First-principles data

CoPO3F·3H2O (P-1) | r2SCAN+U+rVV10 shifted to the HSE06 gap | refractive index at 589 nm in a direction 41° from the b axis: 1.55 | refractive index (589 nm, 26° from c): 1.56 | index of refraction at 43° to the a-axis for a wavelength of 589 nm: 1.59
TlNpBr6 (R-3) | r2SCAN+rVV10 shifted to the HSE06 gap | RI at 589 nm (polarization ⊥ c): 2.26 | refractive index at 589 nm for light polarized along c: 2.44
LiUO2(AsO4)·4H2O (P4/n) | r2SCAN+rVV10 shifted to the HSE06 gap | RI at 589 nm (polarization ⊥ c): 1.60 | refractive index at 589 nm for light polarized along c: 1.69
uranium difluoride dioxide (UO2F2) (R-3m) | r2SCAN+rVV10 shifted to the HSE06 gap | RI at 589 nm (polarization ⊥ c): 1.59 | refractive index at 589 nm for light polarized along c: 1.90